DFT results

SrAuIn [Pnma], (100) surface, 15.3 Å film; r2SCAN+SOC (remark: doubtful: it includes the strain energy of another functional's geometry); surface energy 0.9 J/m²
intermetallic ZrAuIn [P6̄2m, #189]; DFT-LDA (remark: doubtful: it includes the strain energy of another functional's geometry); formation energy -0.5 eV per atom
intermetallic Ag₁₅In₄Sn [P4/mmm, #123], neutral In vacancy (VIn) (site 2 of 2), 40-atom supercell; r2SCAN meta-GGA; density of states within about 0.4 eV of the Fermi level 0.294 states/eV per atom
praseodymium copper germanide (PrCu₂Ge₂) [I4/mmm, #139], (100) slab, 4.1 Å thin film; r2SCAN meta-GGA; theoretical band gap 0.0 eV